First-principles data

1. Ga1 Sb1 (#216), F interstitial at the Sb-core 30° Shockley partial dislocation, Burgers vector 1/6⟨112⟩, line along ⟨110⟩, glide plane (111), core structure: glide set, with its core atoms paired along the line, one defect per 17.3 Å of line: dielectric-dependent r²SCAN hybrid on r²SCAN geometries (remark: the same calculation in r2SCAN missed its lab check in Si; includes the potential of a charged line, which depends on the cell; an electronic state is unsure) E_b to the dislocation (q = -1, E_b > 0 attractive) 0.83 eV
2. InSb (F-43m) with Ge on 3.12% of the In sites (4.5×10²⁰ cm⁻³), periodic array of neutral dopants, at the undoped r2SCAN+rVV10 lattice: r2SCAN (remark: the same calculation in HSE06 missed its lab check) spin–orbit coupling (SOC) correction to the optical mass for rigid-band filling of the pure host to the same electron density -1 %
3. defect-free freestanding 1H-WS₂ monolayer with one H atom on it: transition-state theory on rev-vdW-DF2 on r²SCAN+rVV10 geometries (remark: not checked against measurements; bonds of the sheet break open; the atom probably desorbs more easily than it passes; rough, by a factor of ten or more; no tunnelling) log10 of the hopping rate in 1/s over the barrier through the sheet, from the landing position at 25 °C -1.8, log10 of the hopping rate in 1/s over the barrier through the sheet, from the landing position at 400 °C 6.5
4. dissociation of adsorbed CHCHCCHC to adsorbed CHCCHC and CH on Si-terminated HfSi(210) (lattice constants b < c < a): RPBE//rev-vdW-DF2 activation energy (E_a) relative to the adsorbed reactant state 1.65 eV
5. monoclinic ZrO₂, Ti–Ca complex (Ti_Zr–Ca_Zr), charge -1, spin 1/2, about C1 symmetry, nucleus: Ca with 7 O at 2.20 to 2.56 Å, part of the defect, 4.54 Å from the atom with the most spin: DD-PBE0 on HSE06 geometries (remark: this charge is never the stable one; the isotropic part lacks core polarization) ⁴³Ca Fermi contact coupling -3.30 MHz, anisotropic ⁴³Ca hyperfine constant b (A∥ = a + 2b) -0.77 MHz
6. adlayer of Cp on Al/Cu-terminated θ-CuAl2(101), A = 1.88 nm²: rev-vdW-DF2 (remark: not checked against measurements) average formation energy per adsorbate at a coverage of 4.8 nm⁻², relative to gas-phase CH₄ and H₂ 5.78 eV, average formation energy per adsorbate at a coverage of 5.3 nm⁻², relative to gas-phase CH₄ and H₂ 6.00 eV
7. H₂(ads) → 2 H(ads) on Ir(211) covered with 1.8 CH₂CHCH₂ nm⁻², A = 1.09 nm²: rev-vdW-DF2 (remark: the saddle is mainly another motion than the bond's breaking) H···H distance in the TS, breaking bond 0.77 Å, magnitude of the TS imaginary frequency with the slab atoms held fixed 331 cm^-1, q_Bader(ads) at the TS 0.00 e, ΔE_ZPE‡ for the forward reaction 0.00 eV
8. gaseous Ru(PF3)2, name: bis(trifluorophosphine)ruthenium: binary-encounter-Bethe (BEB) theory on G0W0 levels//ωB97X-D3(BJ) (remark: not checked against measurements; a ground state's spin is unsure) total electron impact ionisation cross-section at 8 eV 0.0286 Å², total electron impact ionisation cross-section at 10 eV 0.442 Å², total electron impact ionisation cross-section at 12 eV 1.33 Å², total electron impact ionisation cross-section at 15 eV 2.68 Å², total electron impact ionisation cross-section at 20 eV 5.61 Å², total electron impact ionisation cross-section at 30 eV 11.0 Å²
9. hexagonal GaN, F–P complex (Fᵢ–P_N), charge -1, Cs symmetry, local vibrational mode: the 3rd highest of 9, mostly of atoms other than the defect's F, in a phonon gap: RPBE at r²SCAN's lattice (remark: its lab check passed, but had no case like this; the structure may be metastable in r2SCAN) harmonic frequency 506 cm^-1
10. luzonite Ga3AlAs4 (P-43m), Cu on Al's site, an ordered alloy: HSE06 (remark: this method missed its lab check) highest thermodynamically stable charge state 0.00 e, lowest stable defect charge state -2 e
11. diffusion of the pair of substitutional Cl and a vacancy on Al sites along the coincidence interface of Al3Sc(111) with Ta-terminated WC-type TaN(0001), matched at 1:4 surface cells, rotated by 0°, TaN strained by -1.6% and -1.6%: r2SCAN (remark: this method missed its lab check; an idealized interface) energy change on moving the defect from bulk Al₃Sc to the boundary (negative if energetically favourable) 0.03 eV
12. bilayer of a-HfO₂ on top of a-InGaZnO₄, O atom (bonded to 1 Ga at 1.85 Å and 2 In at 2.12 to 2.20 Å; 4.6 Å from the defect's centre; 4.6 Å into the amorphous InGaZnO4 from the interface) at an O vacancy (charge 0; 0.9 Å into the amorphous InGaZnO4 from the interface) in a stack: PBEsol ΔSCF on HSE06 geometries (remark: atoms' shifts narrowly missed their lab check; one small model of the interface) O 1s core-level shift (CLS) referenced to the same atom in the defect-free cell 0.11 eV, initial-state term of ΔE_B(O 1s) relative to the same atom in the defect-free model 0.12 eV, final-state relaxation contribution to the O 1s BE shift vs. the same atom with no defect -0.01 eV
13. otherwise bare Si(001)-2×1, band of the bend of SiH bonded to two Si and Sn (the lower in wavenumber of 2 such; one mode per cell) at the reacting site before the step H* + H* → H2(g) (at the two atoms of one dimer (Si-H and Sn-H)), simulation cell of 2.4 nm²: PBEsol harmonic vibrational frequency 540 cm^-1
14. the gas-phase ligand exchange WOF4 + GeH4 → WH(O)F3 + GeH3F: CCSD(T)//ωB97X-D3(BJ) (remark: not checked against measurements; its basis overbinds saddles with such heavy atoms, so the barrier is probably too low) enthalpic barrier at 298 K from infinitely separated reactants along the singlet reaction path 104.8 kJ/mol
15. In-site-doped In₂O₃ (Ia-3) with [Te]/([Te] + [In]) = 3.12% (9.5×10²⁰ cm⁻³), charge-neutral periodic doping, site bonded to 6 oxygen atoms, cell fixed to the undoped r2SCAN lattice, dopant site symmetry 3, no spin-orbit interaction: HSE06 on r²SCAN geometries (remark: not checked against measurements; another form is close in energy, and other methods may prefer it) electron Fermi energy (E_F − E_c) from the unperturbed host band structure at the same carrier concentration 1.201 eV, rigid-band DOS at E_F of the host at the same n-type carrier concentration 1.5e+21 per eV per cm³
16. amorphous InGaZnO4 with 6.9 OH per nm², reaction O-Hf(C5H5)(NMe2)2* + H2O → O-Hf(C5H5)(NMe2)(OH)* + HNMe2 (co-reactant's ligand exchange; following O-H* + HfCp(NMe2)3 → O-Hf(C5H5)(NMe2)2* + HNMe2; the grafted Hf is bonded to two O of the surface), 1.16 nm² cell: r²SCAN+rVV10 (remark: one patch of a glass that a learned potential made) ΔE_ZPE of adsorption, prior to reaction 0.12 eV, ΔE_ZPE of the overall reaction, from separated reactants to separated products 0.02 eV
17. bare (100)-oriented copper surface, C atom (bonded to H and 2 C, and to Cu of the surface; one of 3 alike) of intact adsorbed Ru(EtCp)2, 0.99 nm⁻² coverage: RPBE ΔSCF on r²SCAN+rVV10 geometries (remark: not checked against measurements; partly dissociated, with a bond stretched by over 18%) core-level C 1s binding-energy shift (relative to C bonded to H, 2 C and Ru in gaseous Ru(EtCp)2, a mean over 3 such atoms, after adding the adsorbate-free surface's work function) -1.09 eV
18. GaF₃(01-12) carrying one additional GaF₃ formula unit, ligand transfer F* + SiCl4 → Cl* + SiFCl3, which hands Cl to the added Ga atom (originally bonded to 6 F), cell area 2.01 nm²: transition-state theory on RPBE//r²SCAN+rVV10 (remark: r2SCAN+rVV10 missed its lab check on barriers; the barrier may be largely the molecule's release from another site) lg(r/s⁻¹) per free surface site at 150 °C, starting from the gas at a pressure of 1 Torr -15.3, lg(r/s⁻¹) per free surface site at 250 °C, starting from the gas at a pressure of 1 Torr -12.1, lg(r/s⁻¹) per free surface site at 350 °C, starting from the gas at a pressure of 1 Torr -9.9
19. unpassivated monoclinic WO₃(001) surface, reaction HfCl4 → HfCl3* + Cl* (dissociative adsorption), surface supercell of 1.08 nm²: r²SCAN+rVV10 (remark: the saddle may be that of another motion) change in activation energy on including ZPE, with the adsorbed state as the initial state 0.00 eV, ZPE correction to the apparent activation barrier, measured from the separated reactants 0.03 eV
20. lone Pt adatom on biaxially stretched single-layer WS₂ (3% tensile strain): PBEsol (remark: the same calculation in r2SCAN+rVV10 missed its lab check on barriers) adatom migration barrier for hopping in the most favorable direction 0.872 eV
21. NH₂ on the Si-terminated tetragonal WSi₂(112) surface at an initial N coverage of 7.2 atoms/nm², A = 1.24 nm²: rev-vdW-DF2 (remark: the surface itself rearranges) nearest-neighbour N_ads–Si_surf distance 1.70 Å, internal N-H bond length of the adsorbate 1.02 Å
22. the gas-phase abstraction Rh(C2H4)2(acac) + Cl → Rh(CH3C(O)CHC(CH2)O)(C2H4)2 + HCl, acac: acetylacetonate: PW6B95-D3(BJ)//ωB97X-D3(BJ) (remark: the same calculation in ωB97M-V missed its lab check on activation energies; a lower saddle may exist) activation enthalpy at 298 K relative to the separated reactants on the doublet surface -28.3 kJ/mol
23. the reaction MoCp2* → Mo(Cp)* + (Cp)* on Si-terminated Mo3Si(110): harmonic transition-state theory on r²SCAN+rVV10//rev-vdW-DF2 (remark: the same calculation in rev-vdW-DF2 missed its lab check on barriers; an adsorbate's ring lies on the surface, and has nearly left its metal) log10 of the rate constant of the forward reaction in s⁻¹ at 200 °C 10.3, log10 of the rate constant of the forward reaction in s⁻¹ at 300 °C 10.8, log10 of the rate constant of the forward reaction in s⁻¹ at 400 °C 11.2
24. zinc-blende ZnS, Ga substitutional on Zn (Ga_Zn): r2SCAN (remark: this charge state isn't settled) Ga–S nearest-neighbour bond length for charge +1 2.29 Å, Δr(Ga) from the lattice site, q = +1 0.01 Å, Ga–S nearest-neighbour bond length for charge 0 2.45 Å, Δr(Ga) from the lattice site, q = 0 0.11 Å, Ga–S nearest-neighbour bond length for charge -1 2.48 Å, Δr(Ga) from the lattice site, q = -1 1.37 Å